Calculated properties

## Ti₂Ge₂SbTe in Pmma, no. 51
DFT (r2SCAN) results
ρ: 7.12 g/cm^3
decomposition energy (negative if stable): 23 meV/atom
cohesive energy of the solid: 4.17 eV/atom
density of states at the Fermi level: 0.35 per eV per atom

## PbGeS3 in Cmc21
r2SCAN+rVV10 results
net spin moment: 0.00 μB per atom